Task: estimate the RPBE on r2SCAN+rVV10 geometries result for one Pd atom on a free-standing 1H-MoSe2 monolayer with a top-bottom Se vacancy pair at the closest possible separation (remark: not checked against measurements).
Answer: barrier to cross the sheet from its landing position 2.83 eV